Simulation summary

We ran r2SCAN on the (10-10) surface of Sc6PtTe2 (P-62m) (13.4 Å film) and found that its ⟨dNN⟩ is 2.813 angstrom, its film thickness (nucleus to nucleus) is 11.34 angstrom and its shortest interatomic distance is 2.605 angstrom.

When intermetallic LaPtPdIn(11-20) surface (R3m) (film thickness 6.9 Å) is calculated with r2SCAN, the ⟨dNN⟩ is 2.731 angstrom, the film thickness (nucleus to nucleus) is 4.709 angstrom and the shortest interatomic distance is 2.650 angstrom.